DFT results

We ran PET-OMat-S+D3(BJ) (machine-learned potential) on WMoS2Te2 [No. 8] and found that its ΔHf is -0.54 eV per atom.
When a sheet of Bi4Sb2Te9 [Cm] (1 layer) is calculated with PBE+D3(BJ), the ΔHf is -0.11 eV per atom.